PBEsol run on TlLiCl2 (space group #63), on the lattice of LiTlBr2 finished: wavenumber of the lowest-lying optical phonon at the Brillouin zone centre (negative if imaginary) = -35.37 1/cm, mean high-frequency relative permittivity = 3.390, isotropically averaged refractive index n(λ → ∞) = 1.841